Computed values

With DFT (LDA), we obtain for a nanosheet of PdLi<sub>2</sub>Br<sub>6</sub> (P-31m, trigonal) (thickness of 2 layers) a cleavage energy E<sub>cl</sub> of 0.10 J/m².